1. YRh2GaSn in P4/nmm: PBEsol crystallographic density D_x 8.469 g/cm^3, mean nearest-neighbour distance 2.659 Å, lattice constant a 4.262 Å, unit cell dimension c 10.43 Å, avg. NN distance at the Sn site (5 neighbors) 2.573 Å
2. Cd₇Se₅Te₂ in R3m, rhombohedral: r2SCAN crystallographic density D_x 5.561 g/cm^3, mean nearest-neighbour distance 2.680 Å, lattice constant a 4.427 Å, unit cell dimension c 75.85 Å, avg. NN distance at the Cd site (4 neighbors) 2.712 Å
3. In₃Al₂N₂As₃ in R3m, rhombohedral: r2SCAN crystallographic density D_x 5.237 g/cm^3, mean nearest-neighbour distance 2.255 Å, lattice constant a 3.872 Å, unit cell dimension c 47.70 Å, avg. NN distance at the As site (4 neighbors) 2.480 Å
4. PbCdS₂ in I4̄2d, tetragonal: r2SCAN crystallographic density D_x 5.860 g/cm^3, mean nearest-neighbour distance 2.632 Å, lattice constant a 6.960 Å, unit cell dimension c 8.979 Å, avg. NN distance at the Cd site (4 neighbors) 2.552 Å
5. GeRhF₆ in R3̄, rhombohedral: r2SCAN crystallographic density D_x 4.915 g/cm^3, mean nearest-neighbour distance 1.854 Å, lattice constant a 4.971 Å, unit cell dimension c 13.71 Å, avg. NN distance at the Ge site (6 neighbors) 1.815 Å
6. Pt2MoS4Se2 in P-6m2: r2SCAN+rVV10 crystallographic density D_x 7.044 g/cm^3, mean nearest-neighbour distance 2.461 Å, lattice constant a 3.385 Å, unit cell dimension c 18.35 Å, avg. NN distance at the Pt site (6 neighbors) 2.427 Å
7. Zr₃Ga₃Al₂ in Pmmm, orthorhombic: r2SCAN crystallographic density D_x 6.144 g/cm^3, mean nearest-neighbour distance 2.843 Å, lattice constant a 4.024 Å, lattice constant b 4.203 Å, unit cell dimension c 8.578 Å, avg. NN distance at the Zr site (12 neighbors) 2.968 Å
8. Si in Pm-3n: r2SCAN crystallographic density D_x 3.271 g/cm^3, mean nearest-neighbour distance 2.497 Å, lattice constant a 4.850 Å, average first-shell bond length around the Si site 2.794 Å; vs measured: Si (cubic, Fd-3m): density = 2300 kg/m³
9. CuAgBi₂O₄ in P1, triclinic: r2SCAN crystallographic density D_x 7.325 g/cm^3, mean nearest-neighbour distance 2.106 Å, lattice constant a 4.309 Å, lattice constant b 5.410 Å, unit cell dimension c 7.443 Å, avg. NN distance at the Bi site (3 neighbors) 2.174 Å
10. NaBa₂O₆At in Fm3̄m, cubic, -2.4% uniaxial strain along [001]: HSE06 crystallographic density D_x 6.622 g/cm^3, mean nearest-neighbour distance 2.186 Å, min. O–1NN distance 1.947 Å, longest O bond length in the first coordination shell 1.965 Å, average lateral strain 0.589 %
11. InSc4N5 in I4/m: r2SCAN crystallographic density D_x 5.168 g/cm^3, mean nearest-neighbour distance 2.215 Å, lattice constant a 7.188 Å, unit cell dimension c 4.536 Å, avg. NN distance at the In site (6 neighbors) 2.319 Å
12. TaWCN in P3m1, trigonal: r2SCAN crystallographic density D_x 14.97 g/cm^3, mean nearest-neighbour distance 2.160 Å, lattice constant a 3.056 Å, unit cell dimension c 10.72 Å, avg. NN distance at the Ta site (6 neighbors) 2.206 Å
13. Fe₂O₃ in Ia3̄, cubic: PBEsol (remark: doubtful) crystallographic density D_x 5.437 g/cm^3, mean nearest-neighbour distance 1.877 Å, lattice constant a 9.206 Å, avg. NN distance at the Fe site (6 neighbors) 1.988 Å; vs measured: a = 9.4 Å (β); Fe2O3 (hematite, R-3c): density = 5.1 g/cm³ (natural mineral)
14. Ga in Im-3m: r2SCAN crystallographic density D_x 6.377 g/cm^3, mean nearest-neighbour distance 2.868 Å, lattice constant a 3.311 Å, shortest Ga–X distance (X any atom) 2.868 Å; vs measured: Ga (complex, Cmce): density = 5.91 g/cm³ (298 K)
15. RuPt in Pmma, orthorhombic: PBEsol crystallographic density D_x 17.32 g/cm^3, mean nearest-neighbour distance 2.685 Å, lattice constant a 4.407 Å, lattice constant b 2.730 Å, unit cell dimension c 4.720 Å, avg. NN distance at the Ru site (12 neighbors) 2.715 Å
16. La₃Zn₂Cd₄ in C2/m, monoclinic: PBEsol crystallographic density D_x 7.617 g/cm^3, mean nearest-neighbour distance 2.957 Å, lattice constant a 10.98 Å, lattice constant b 4.915 Å, unit cell dimension c 9.177 Å, conventional-cell β 118.7 °
17. Pt₃PdS₈ in R3̄m, rhombohedral: r2SCAN+D3(BJ) crystallographic density D_x 6.695 g/cm^3, mean nearest-neighbour distance 2.383 Å, lattice constant a 7.044 Å, unit cell dimension c 16.42 Å, avg. NN distance at the S site (3 neighbors) 2.384 Å
18. Au in R3̄m, rhombohedral: r2SCAN crystallographic density D_x 18.63 g/cm^3, mean nearest-neighbour distance 2.890 Å, lattice constant a 2.890 Å, unit cell dimension c 21.85 Å, avg. NN distance at the Au site (12 neighbors) 2.918 Å; vs measured: Au (native gold, Fm-3m): density = 19.3 g/cm³
19. ordered Sn₂.₅Ge₀.₅Pb₂ in Cm, monoclinic: r2SCAN crystallographic density D_x 6.783 g/cm^3, mean nearest-neighbour distance 2.827 Å, lattice constant a 15.55 Å, lattice constant b 4.701 Å, unit cell dimension c 11.49 Å, conventional-cell β 119.4 °
20. ScIrCo₂ in P4/mmm, tetragonal: r2SCAN (remark: doubtful: a missing or small moment may come from starting with too little spin, or none) crystallographic density D_x 11.23 g/cm^3, mean nearest-neighbour distance 2.637 Å, lattice constant a 3.774 Å, unit cell dimension c 3.686 Å, avg. NN distance at the Co site (12 neighbors) 2.648 Å
21. Pb₃Se₄ in Pbam, orthorhombic: r2SCAN crystallographic density D_x 7.274 g/cm^3, mean nearest-neighbour distance 2.847 Å, lattice constant a 8.273 Å, lattice constant b 12.15 Å, unit cell dimension c 4.259 Å, average first-shell bond length around the Se site 3.018 Å
22. Fe₂Pt₂CuNi₂ in C2/m, monoclinic: PBEsol crystallographic density D_x 13.21 g/cm^3, mean nearest-neighbour distance 2.550 Å, lattice constant a 8.231 Å, lattice constant b 3.617 Å, unit cell dimension c 5.818 Å, conventional-cell β 97.79 °
23. HfRh in P4/mmm, tetragonal: PBEsol crystallographic density D_x 13.91 g/cm^3, mean nearest-neighbour distance 2.795 Å, lattice constant a 3.194 Å, unit cell dimension c 3.292 Å, avg. NN distance at the Hf site (12 neighbors) 2.928 Å
24. PbZnSe2 in P4/mmm: r2SCAN crystallographic density D_x 7.283 g/cm^3, mean nearest-neighbour distance 2.893 Å, lattice constant a 4.119 Å, unit cell dimension c 5.785 Å, avg. NN distance at the Zn site (6 neighbors) 2.906 Å